Simulation summary

[r²SCAN+rVV10] Cl3HPu in P-1, no. 2: me* (4° from [100]) = 8.3 mₑ
[r²SCAN+rVV10 shifted to the HSE06 gap] C19H13NO in P-1, no. 2: energy at which direct absorption first reaches 1 per micrometre = 3.13 eV, calculated E_onset − Eg = 0.05 eV, energy at which direct absorption first reaches 10 per micrometre = 3.29 eV, absorption coefficient at 589 nm from direct transitions = 0.00 per μm, ideal solar conversion efficiency of a 0.5 micron thick PV cell without phonon-assisted absorption = 2.0 %